First-principles data

Crystal & Space group & System & Method & Remark & Result \\
\hline
zinc monoselenide & F$\bar{4}$3m & Fe_Zn at the perfect screw dislocation, 1/2⟨110⟩ Burgers vector, ⟨110⟩ line direction, most stable core configuration found, defect spacing 16.0 Å along the line & r²SCAN & not checked against measurements & charge transition level ε(+1/0) at the dislocation core, relative to the bulk VBM 0.54 eV; (+1/0) transition level above the bulk valence band maximum for the defect in bulk material 0.43 eV \\
gallium monophosphide & F$\bar{4}$3m & Ni_Ga at the Ga core of the 90° Shockley partial dislocation, Burgers vector 1/6⟨112⟩, line along ⟨110⟩, glide plane (111), core structure: glide set, with the double-period reconstruction, one defect per 15.4 Å of line & r²SCAN & not checked against measurements & charge transition level ε(+2/0) at the dislocation core, relative to the bulk VBM 0.56 eV; (0/-1) transition level above the bulk valence band maximum for the defect in bulk material 0.47 eV; (-1/-2) transition level above the bulk valence band maximum for the defect in bulk material 1.31 eV \\
gallium mononitride & P6$_{3}$mc & Cu_Ga at an a-type edge threading dislocation, Burgers vector 1/3⟨11-20⟩, line along [0001], glide plane (1-100), core structure: 5/7 ring, one defect per 10.4 Å of line & r²SCAN & not checked against measurements & (+1/0) transition level above the bulk valence band maximum for the defect in bulk material 0.19 eV; (0/-1) transition level above the bulk valence band maximum for the defect in bulk material 0.92 eV; (-1/-2) transition level above the bulk valence band maximum for the defect in bulk material 2.29 eV \\
C & Fd-3m & Sn on C's site at the 90° Shockley partial, Burgers vector 1/6⟨112⟩, line along ⟨110⟩, glide plane (111), core structure: glide set, with the double-period reconstruction, one defect per 10.1 Å of line & r²SCAN & not checked against measurements & charge transition level ε(+1/0) at the dislocation core, relative to the bulk VBM 0.06 eV; charge transition level ε(0/-1) at the dislocation core, relative to the bulk VBM 2.63 eV \\
gallium monoarsenide & F$\bar{4}$3m & Mn_Ga at the Ga core of the Lomer edge dislocation, Burgers vector 1/2⟨110⟩, line along ⟨110⟩, glide plane (001), core structure: 5/7 ring, one defect per 16.0 Å of line & r²SCAN & not checked against measurements; the crystal between the cell's cores is strongly sheared & (0/-1) transition level above the bulk valence band maximum for the defect in bulk material 0.11 eV \\
indium monophosphide & F$\bar{4}$3m & Mn_In at the In core of the Lomer edge dislocation, Burgers vector 1/2⟨110⟩, line along ⟨110⟩, glide plane (001), core structure: 5/7 ring, one defect per 16.7 Å of line & r²SCAN & not checked against measurements; the crystal between the cell's cores is strongly sheared & (0/-1) transition level above the bulk valence band maximum for the defect in bulk material 0.17 eV \\
carborundum & P6$_{3}$mc & C vacancy at the Si core of the sessile vacancy-type Frank partial, 4H polytype, b = 1/4[0001], ξ along ⟨11-20⟩, faulted (0001) plane, lowest-energy core among those searched, 12.3 Å line length per defect & r²SCAN & not checked against measurements & charge transition level ε(+1/0) at the dislocation core, relative to the bulk VBM 0.93 eV; (+2/+1) transition level above the bulk valence band maximum for the defect in bulk material 1.21 eV; (+1/0) transition level above the bulk valence band maximum for the defect in bulk material 1.41 eV; (0/-1) transition level above the bulk valence band maximum for the defect in bulk material 2.30 eV; (-1/-2) transition level above the bulk valence band maximum for the defect in bulk material 2.31 eV \\
elemental silicon & Fd$\bar{3}$m & Al on an interstitial site at the Shockley partial with a 90° angle between Burgers vector and dislocation line, Burgers vector 1/6⟨112⟩, line along ⟨110⟩, glide plane (111), core structure: glide set, with the single-period reconstruction, one defect per 15.4 Å of line & r²SCAN & not checked against measurements & charge transition level ε(+1/0) at the dislocation core, relative to the bulk VBM 0.31 eV; charge transition level ε(0/-1) at the dislocation core, relative to the bulk VBM 0.50 eV \\